DFT results

At the PBE+D3 level, SnSiO4 (Cmmm) (under +3% of biaxial strain in the (010) plane ({110} on the underlying tetragonal axes)) shows a calculated largest gap near E_F of 1.096 eV and a calculated energy of the lowest unoccupied state relative to the highest occupied state of 1.096 eV. According to PBE0@PBE, a neutral N vacancy defect (Vac_N) in boron nitride (No. 36) ((11-20)-oriented, in-plane biaxial strain of +1%, supercell size 32 atoms) has a calculated largest gap near E_F of 3.409 eV, a calculated energy of the lowest unoccupied state relative to the highest occupied state of 1.841 eV, a net spin magnetisation per cell of 1 μ_B and a largest local magnetic moment (spin contribution) of 0.147 μ_B. As measured, undoped BN (phase not stated) has a band gap of 6.4 eV (300 K, indirect). According to HSE06, ordered Ge1.5Si1.5N4 (No. 6) has a calculated largest gap near E_F of 4.934 eV and a calculated energy of the lowest unoccupied state relative to the highest occupied state of 4.934 eV. According to PBE0+D4, lithium chloride (No. 71) (ε_biaxial = +1.5%, strain plane (110)) has a calculated largest gap near E_F of 8.487 eV and a calculated energy of the lowest unoccupied state relative to the highest occupied state of 8.487 eV. Experiment gives unstrained LiCl (rock-salt, Fm-3m) a band gap of 9.5 eV (approximate). According to HSE06@PBE, neutral F at an interstitial site (F_i) in alpha-quartz germanium dioxide (No. 154) (periodic cell with 27 atoms) (remark: doubtful) has a calculated largest gap near E_F of 2.560 eV. In experiments on undoped GeO2 (hexagonal, quartz type, P3121), the band gap is 6.6 eV. According to mBJ, Te substituting for Cl in matlockite-type SrFCl (P4/nmm) (1 in 8) has a calculated largest gap near E_F of 4.789 eV and a calculated energy of the lowest unoccupied state relative to the highest occupied state of 0.000 eV. At the HSE06 level, a two-dimensional (2D) nanosheet of molybdenum disulfide shows a calculated largest gap near E_F of 2.379 eV and a calculated energy of the lowest unoccupied state relative to the highest occupied state of 2.379 eV. According to PBEsol, lanthanum copper oxytelluride (No. 129) has a calculated largest gap near E_F of 1.092 eV and a calculated energy of the lowest unoccupied state relative to the highest occupied state of 1.092 eV. In experiments on it, the band gap is 2.3 eV (ZrCuSiAs type, direct).